When an O atom (bonded to 1 In, 1 Ga and 1 Zn; to 1 Ga and 2 Zn without the defect; 2.88 Å from the defect) at interstitial H (charge -1; as H on metal; nearest metals Zn at 1.6 Å, In at 1.8 Å, Zn at 3.0 Å, Ga at 3.2 Å and In at 3.3 Å) in amorphous InGaZnO4 (cooled at 270 K/ps) is calculated with LAK on r2SCAN geometries (remark: such values missed their lab check; a learned potential made the glass; usually not the lowest form at this charge; includes a lasting rearrangement of the glass; the sign means little, as η is near 1), the ¹⁷O QCC (C_Q) is 3.92 MHz. We ran transition-state theory on ωB97M-V//r2SCAN+rVV10 on the reaction Mo(MeCp)(CO)2(NO) → Mo(MeCp)(CO)(NO)* + CO (Mo(MeCp)(CO)2(NO) = dicarbonyl(methylcyclopentadienyl)(nitrosyl)molybdenum) at a full inhibitor layer of aniline (bound by aniline + OH* → C6H6N* + H2O; 4.5 per nm²) on amorphous Al2O3 film surface with an areal OH density of 7.2/nm² (10 Pa gas pressure, 1.11 nm² cell) (remark: not checked against measurements; a structure isn't fully relaxed; a surface atom is drawn up, over an unknown barrier; from a constrained structure, not a true saddle; one patch of a glass that a learned potential made; the slab has a lower form; with estimated vibrations) and found that its lg(k/s⁻¹) for the reaction starting from the adsorbed state, 250 °C is -49.0. We ran r2SCAN-D4//ωB97X-D3(BJ) on the gas-phase ion-pair formation e⁻ + HfCl(NH2) → HfCl⁺ + NH2⁻ + e⁻ (remark: not checked against measurements; the spin-orbit correction may lower a closed shell slightly too much) and found that its 0 K thermochemical threshold energy is 10.84 eV. We ran ωB97M-V/SMD//B3LYP-D4 on the aqueous cleavage of the Ge-Si bond of Ge(OSiH3)3-SiH3 (a cluster model of SiGe under its native oxide) by F⁻ (3 further explicit waters, etchant at 1 mol/L, associative path) (remark: this method missed its lab check; B3LYP-D4 and ωB97M-V disagree, so the saddle may be misplaced; ωB97M-V's barriers for Ge and SiGe are far above those from measured etch rates) and found that its ΔG‡ at 25 °C (maximum rise in G from the reactants or any prior minimum) is 159.9 kJ/mol, its log10(k_Eyring/s⁻¹) per bond at 25 °C with 1 mol/L etchant is -15.2 and its per-bond log_10(k_TST/L mol⁻¹ s⁻¹) at 25 °C in the dilute limit is -15.2. When the Al(111)/wz-Al0.67Sc0.33N(0001)/Al(111) heterostructure under short-circuit conditions (t_FE = 10 cation layers, ordered alloy (minority-cation zigzag chains), Al (fcc) strained to the FE, abrupt interfaces, single domain) is calculated with r2SCAN+rVV10 (remark: this method missed its lab check; an electrode reconstructed; includes any change in the interface's bonding), the switching-induced shift of the electron injection barrier (P away from minus toward the electrode) is -0.17 eV, the Δφ_Bn on switching P from pointing toward the electrode to pointing away from it, scaled to the thick-film limit is -0.16 eV and the eff. screening length is -0.007 Å. We ran r2SCAN+rVV10 on AlMe3 adsorbed on Ru(0001), with a quarter layer of O in hcp hollows (2×2) (coverage 0.99 per nm², intact) (remark: partly dissociated, with a bond stretched by over 18%; at best metastable, as a reacted form is lower in r2SCAN+rVV10) and found that its surface deformation energy is 0.52 eV, its E(adsorbate in adsorbed geometry) − E(relaxed free adsorbate) is 3.54 eV, its ΔE_int of the deformed adsorbate and slab is -5.88 eV and its E_c^nl contribution to E_ads is -0.63 eV. When the reaction NH3(g) → N(surface) + 3/2 H2(g) on N-covered Mo(110) at a coverage of 14.3 N atoms/nm², starting from the clean surface (surface area of 0.84 nm² per cell) is calculated with RPBE//r2SCAN+rVV10 (remark: r2SCAN+rVV10 missed its lab check; a rebuilt layer, which a real surface needn't reach), the cumulative average reaction energy up to this coverage, starting from zero is -0.07 eV. We ran HSE06 on r2SCAN+rVV10 geometries on GaN with dual cation substitution by Mg (12.5%) and Ti (12.5%) in the layered-hexagonal (h-BN-type) phase, layers held planar (zero pressure, one Ga36Mg6Ti6N48 SQS) (remark: not checked against measurements) and found that its total energy relative to the wurtzite structure is 300.4 meV per formula unit. We ran transition-state theory on r2SCAN+rVV10 on the reaction Si-H* + HfCl4 → Si-HfCl3* + HCl on Si(100)-(2×1), with one H on each dimer atom (1.18 nm² cell, gas at 10 Pa) (remark: this method missed its lab check on sticking probabilities; with estimated vibrations) and found that its log10 of the net rate per site in s⁻¹ at 150 °C, ignoring competing reactions is -15.9, its log10 of the net rate per site in s⁻¹ at 250 °C, ignoring competing reactions is -13.0, its log10 of the net rate per site in s⁻¹ at 350 °C, ignoring competing reactions is -10.9 and its log10 of the net rate per site in s⁻¹ at 450 °C, ignoring competing reactions is -9.4. We ran ωB97M(2)//PBE0-D3(BJ) on the gas-phase reaction W(CF3)F5 → WF5 + CF3 and found that its BDE_298 is 173.4 kJ/mol. We ran transition-state theory on r2SCAN+rVV10 on the reaction GeH4(g) → GeH3* + H* (dissociative adsorption) at the two atoms of one dimer (bare Si and bare Si) on clean Si(001)-2×1 with one Ga atom at the nearest top-layer site of the same type, not bonded to the site (A = 2.36 nm² per surface cell) (remark: this method missed its lab check on barriers) and found that its log rate (base 10, s⁻¹ per free site) with the gas at 1 Torr as the initial state, at 400 °C is 2.7, its log rate (base 10, s⁻¹ per free site) with the gas at 1 Torr as the initial state, at 600 °C is 2.8, its log rate (base 10, s⁻¹ per free site) with the gas at 1 Torr as the initial state, at 800 °C is 2.9, its log rate (base 10, s⁻¹ per free site) with the gas at 1 Torr as the initial state, at 1000 °C is 3.0, its common logarithm of the rate constant in s⁻¹ for the adsorbed reactant to cross the barrier at 400 °C is 8.7 and its common logarithm of the rate constant in s⁻¹ for the adsorbed reactant to cross the barrier at 600 °C is 9.3. We ran one-shot HSE06 on r2SCAN+rVV10 orbitals and geometries on a β-Ga2O3 film (C2/m phase, (-201) orientation, free-standing, 6 cation layers) (hkl for a 12.2 × 3.0 × 5.8 Å cell, adsorbate-free, in-plane cell optimized, areas quoted as cleaved) (remark: not checked against measurements) and found that its surface energy σ (mean of both faces) is 0.92 J m⁻² and its energy relative to the bulk β (C2/m) phase is 214.7 meV per cation. When a Si vacancy near the interface of SiO2 on Si(001) under 1.5% biaxial tension (2.1 Å from interface 1 into the Si, bonded to 4 Si atoms) is calculated with TASK (remark: one site in one model; one charge is only metastable; the defect moves or rebonds away from this site; includes a wider rearrangement of the stack; a lower state of another sort isn't counted; the same calculation in HSE06 missed its lab check), the (-1/-2) charge transition level above the Si VBM is 0.97 eV. When a substrate-free HfO2 film 6 cation layers thick, cut parallel to the (110) plane of the tetragonal P42/nmc crystal (Miller indices referred to a 3.6 × 3.6 × 5.2 Å cell, 3 H2O adsorbed per 26 Å² surface cell on each side) is calculated with r2SCAN+rVV10 (remark: not checked against measurements; some molecules are loosely bound and turn easily; sensitive to the arrangement of H; the k-mesh can miss a band edge), the χ (bulk CBM, two-surface average) is 0.90 eV. We ran ωB97M-V//ωB97X-D3(BJ) on the gas-phase dissociation SiMe2Cl2⁺ → SiMeCl2⁺ + CH3 (remark: not checked against measurements) and found that its dissociation energy D_0 is 0.96 eV. When the reaction AlH(iPr-amd)* → AlH* + iPr-amd* on Cu(111) (iPr-amd: N,N'-diisopropylacetamidinate) is calculated with harmonic transition-state theory on optB88-vdW//rev-vdW-DF2 (remark: the same calculation in rev-vdW-DF2 missed its lab check on barriers; DFT didn't follow the whole path), the log10(k_1/s⁻¹), forward step, T = 200 °C is -4.6, the log10(k_1/s⁻¹), forward step, T = 300 °C is -1.7, the log10(k_1/s⁻¹), forward step, T = 400 °C is 0.3 and the base-10 logarithm of the per-site reverse rate constant in s⁻¹ at 300 °C and unit coverages is 11.5. When an O atom (bonded to 4 In; 2.63 Å from the defect) at an O vacancy (charge +2; the missing O was bonded to 2 In and 2 Ga; nearest metals In at 2.2 Å, Ga at 2.4 Å, In at 2.5 Å, Ga at 2.6 Å and Ga at 3.4 Å) in amorphous In-Ga-O with In:Ga = 3:1 is calculated with HSE06 on r2SCAN geometries (remark: such values missed their lab check; a learned potential made the glass; includes a lasting rearrangement of the glass), the ¹⁷O QCC (C_Q) is -1.52 MHz. We ran r2SCAN + Boltzmann transport on AuCu3-type ScPd3 (remark: this method missed its lab check) and found that its EMFP at 295 K (ρλ product / phonon-limited resistivity) is 10.7 nm and its current-weighted mean electron scattering length λ_mfp at 295 K is 15.7 nm. We ran PBE0-D3(BJ)//ωB97X-D3(BJ) on the gas-phase dissociation SiMe2(OH)2 → SiMe(OH)2 + CH3 (remark: not checked against measurements) and found that its bond strength (BDE, 0 K) is 3.90 eV. We ran ωB97M-V//ωB97X-D3(BJ) on the gas-phase dissociative electron attachment e⁻ + SiH(OH)3 → Si(OH)3⁻ + H (remark: not checked against measurements) and found that its 0 K thermochemical threshold energy is 2.71 eV. We ran scalar-relativistic r2SCAN on an isolated pair of neutral S and Sc atoms (lowest electronic state found, the interaction energy over the bare nuclei's repulsion) (remark: not checked against measurements) and found that its screening function χ at an internuclear separation of 1 Å is 0.0153, its screening function χ at an internuclear separation of 1.1 Å is 0.0107, its screening function χ at an internuclear separation of 1.2 Å is 0.00755, its screening function χ at an internuclear separation of 1.3 Å is 0.00524, its screening function χ at an internuclear separation of 1.4 Å is 0.00328 and its screening function χ at an internuclear separation of 1.5 Å is 0.00167. We ran HSE06 on O vacancy with 2 added H atoms near the amorphous HfO2/amorphous In3GaZn2O8 interface (depth in a-In3GaZn2O8 = 0.5 Å, relative to interface 1) (remark: one site in one model; the glass itself may hold the carrier; the passivant doesn't stay bonded at the defect; a nearby site is lower; a lower state of another sort isn't counted; includes a wider rearrangement of the stack; this method missed its lab check) and found that its (+4/+2) charge transition level above the VBM of amorphous In3GaZn2O8 is 1.51 eV. We ran PBEsol on r2SCAN+rVV10 geometries on an (010)-oriented 180° domain boundary in polar orthorhombic Hf0.944Ce0.056O2, space group Pca2_1 (wall type with unswitched tetragonal distortion and zero relative shift of the polar layers, one random distribution of the cations, 216 sites in the model) (remark: not checked against measurements) and found that its E_DW is 374 mJ/m² and its mean barrier for the wall to move one step, held flat (with oxygen staying in its cation tetrahedron) is 62 mJ/m². When the polar Pca2₁ phase of HfO2 with 6.25 cat.% Ce (single-domain (111) epitaxial film at +1% in-plane biaxial strain, single Hf30Ce2O64 SQS, 1 ∥ long axis, 3 ∥ polarization defined relative to the fluorite phase) is calculated with r2SCAN+rVV10 (remark: not checked against measurements), the d33,f along the film normal is -1.91 pm/V.